Calculated properties

trigonal Si2CGe [P3m1]; PBE; unit-cell parameter a: 3.464 angstrom; length of lattice vector c: 17.81 angstrom
tetragonal CoPtPdNi [P4mm]; PET-OMat-S (machine-learned potential); V/N: 13.3 Å^3/atom
monoclinic Ga3AlP2As2 [Cm]; PBE; unit-cell parameter a: 13.19 angstrom; unit-cell edge length b: 3.977 angstrom; length of lattice vector c: 6.883 angstrom; ρ: 4.183 g/cm^3; avg. NN distance rNN: 2.412 angstrom; interaxial angle β in the conventional cell: 100.0 deg
orthorhombic ZrTa4C5(010) surface [Immm], slab thickness = 4.5 Å; PBE; surface energy γ: 1.74 J m-2